DFT results

When the formation of Al(N(CH₃)₂)2Cl* and RuCl₃* from Al(N(CH₃)₂)2* and RuCl₄* on the Al termination of RuAl(100) is calculated with harmonic transition-state theory on r2SCAN+rVV10//rev-vdW-DF2 (remark: the same calculation in rev-vdW-DF2 missed its lab check on barriers; close to its periodic image, so may depend on the cell's size), the base-10 logarithm of the per-site forward rate constant in s⁻¹ at 200 °C and unit coverages is 11.0, the base-10 logarithm of the per-site forward rate constant in s⁻¹ at 300 °C and unit coverages is 11.3 and the base-10 logarithm of the per-site forward rate constant in s⁻¹ at 400 °C and unit coverages is 11.5.
We ran optB88-vdW//rev-vdW-DF2 on Al–Br bond cleavage (Al(CH₃CH(CH₂)CH₃)2Br* → Al(CH₃CH(CH₂)CH₃)2* + Br*) on the Al termination of γ-TiAl(110) (remark: the same calculation in rev-vdW-DF2 missed its lab check) and found that its activation barrier relative to the adsorbed reactant is 0.14 eV and its apparent activation energy relative to the gas-phase reactant is -1.45 eV.